{"formula": "Hf2Ni6B", "sg": "Fm-3m", "xc": "TPSS", "density of states within about 0.2 eV of the Fermi level [states/eV per atom]": 0.708}
{"formula": "La₄Ge₂SSe", "sg": "Cmmm", "xc": "AM05", "computed band gap [eV]": 0.00}